Crystal; Case; Functional; Remark; Result
InGaZnO4 (amorphous); "O atom (bonded to 1 In, 1 Ga and 2 Zn; 3.55 Å from the defect) at an O vacancy (charge +2; the missing O was bonded to 1 In and 3 Zn; nearest metals Zn at 2.2 Å, In at 2.2 Å, Zn at 2.4 Å, Zn at 2.5 Å and Zn at 3.3 Å)"; r²SCAN; "such values missed their lab check; a learned potential made the glass"; "quadrupole coupling C_Q of ¹⁷O 1.97 MHz; field-gradient asymmetry η 0.72"
amorphous phase of In-Ga-Zn-O with 3:1:2 cation stoichiometry; O atom (bonded to 1 In, 1 Ga and 2 Zn at 2.01 to 2.29 Å), melt-quench model no. 1, without defects; LAK on r²SCAN geometries; "such values missed their lab check; a learned potential made the glass"; quadrupole coupling C_Q of ¹⁷O 1.95 MHz
amorphous In-Zn oxide (In:Zn = 1:1); "O atom (bonded to 1 In and 3 Zn; to 2 In and 2 Zn without the defect; 3.06 Å from the defect) at an O vacancy (charge +2; the missing O was bonded to 1 In and 3 Zn; nearest metals Zn at 2.3 Å, Zn at 2.3 Å, Zn at 2.5 Å, In at 2.5 Å and Zn at 3.0 Å)"; r²SCAN; "such values missed their lab check; a learned potential made the glass"; "quadrupole coupling C_Q of ¹⁷O 2.05 MHz; field-gradient asymmetry η 0.77"
amorphous phase of In-Ga-Zn-O with 1:3:2 cation stoichiometry; "O atom (bonded to 1 In, 1 Ga and 1 Zn; 3.21 Å from the defect) (the lower in coupling of 2 such) at an O vacancy (charge +2; the missing O was bonded to 2 Ga and 1 Zn; nearest metals Ga at 2.3 Å, Zn at 2.7 Å, Ga at 3.2 Å, Ga at 3.4 Å and Zn at 3.5 Å)"; HSE06 on r²SCAN geometries; "such values missed their lab check; a learned potential made the glass"; quadrupole coupling C_Q of ¹⁷O 4.40 MHz
amorphous In-Ga-O with In:Ga = 1:1; "O atom (bonded to 1 In and 2 Ga; to 2 In and 2 Ga without the defect; 3.41 Å from the defect) at interstitial H (charge -1; as a hydroxyl; nearest metals In at 2.6 Å, In at 2.7 Å, Ga at 2.8 Å, In at 2.8 Å and In at 3.0 Å)"; r²SCAN; "such values missed their lab check; a learned potential made the glass; the structure isn't a minimum in HSE06; metals trap two of the electrons, and in HSE06 such forms are almost never as stable as charge +1; includes a lasting rearrangement of the glass"; "quadrupole coupling C_Q of ¹⁷O 3.82 MHz; field-gradient asymmetry η 0.85"